At the r2SCAN level, Cl_Ni at the NiSi2(111) (Si-terminated)/TiN(111) (N-terminated) coincidence interface (1 solute per 0.88 nm², 7:12 surface unit cell match, twist angle 10.9°, TiN strain -2.8% and -2.8%) (remark: not checked against measurements; an idealized interface, with no sites tried inside the TiN) shows a segregation energy from a substitutional site in bulk NiSi2 (negative if bound) (most stable site) of -3.86 eV.